First-principles data

ordered In₀.₂Al₀.₈P (#44) | DFT (PBEsol) | static dielectric constant 11.1
Li2YO6I (R-3), at 12 GPa | DFT (r2SCAN) | static dielectric constant 11.5
Ba₂CaCl₆ (#189) | DFT (PBEsol) | static dielectric constant 11.2
layered hexagonal MgMoN₂, sheared by +6.75% between the [0001] and [112̄0] axes | DFT (PBEsol) | static dielectric constant 16.4
InGa₅Al₂O₁₂ (#1) | DFT (PBEsol) | static dielectric constant 14.6
Na2HfF6 (P-31m) | DFT (r2SCAN) | static dielectric constant 5.6
CsSnP (#160) | DFT (PBEsol) (remark: doubtful) | static dielectric constant 12.5
MgZnGeS₄ (#82), ε = +2.4% along [110], all other strain components zero | DFT (PBEsol) | static dielectric constant 8.8